Calculated properties

Q: What does LAK ΔSCF on r²SCAN geometries give for an In atom (with a share of the trapped electrons; neighbours O at 2.07, 2.14, 2.20, 2.28 and 2.43 Å; nearest metal In at 2.85 Å; 1.89 Å from the defect) at an O vacancy holding one H (charge -1; as H on metal; the missing O was bonded to 3 In; nearest metals In at 1.9 Å, In at 1.9 Å, In at 2.0 Å, Zn at 2.9 Å and Ga at 3.5 Å) in InGaZnO₄ (amorphous, quench rate = 3 K/ps) (remark: not checked against measurements; a learned potential made the glass; metals trap two of the electrons, and in HSE06 such forms are almost never as stable as charge +1; includes a lasting rearrangement of the glass; without the cell's charged background, about 0.2 eV higher per unit of positive charge)?
A: The ΔEB(In 3d) with respect to the pristine-film In average is -0.52 eV.

Q: What does r²SCAN ΔSCF give for vanadium substituting for In in bixbyite diindium trioxide (Ia-3) (charge +2, on the In site with 6 O at 2.13 to 2.23 Å, atom: In with 6 O at 2.10 to 2.33 Å, 3.8 Å from the defect) (remark: such values missed their lab check, which had only other elements)?
A: The In 3d core-level shift relative to the same site in the perfect crystal is 0.77 eV, the ΔEB(In 3d) relative to the perfect-crystal In site average is 0.78 eV, the In 3d initial-state CLS vs. the equivalent site in defect-free bulk is 0.81 eV and the final-state contribution to the In 3d core-level shift relative to the same site in the perfect crystal is -0.04 eV.

Q: What does r²SCAN ΔSCF give for the metal atom (of those within 4 Å) whose 1s level changes most at an O vacancy (charge +2) in amorphous In-Ga-Zn-O (In:Ga:Zn = 2:1:1) (remark: not checked against measurements; a learned potential made the glass; without the cell's charged background, about 0.2 eV higher per unit of positive charge; some sites include a lasting rearrangement of the glass)?
A: The average In 3d chemical shift for indium bonded to 4 O (6 sites, relative to the mean indium binding energy in the defect-free film) is 0.58 eV and the average In 3d chemical shift for indium bonded to 5 O (5 sites, relative to the mean indium binding energy in the defect-free film) is 0.45 eV.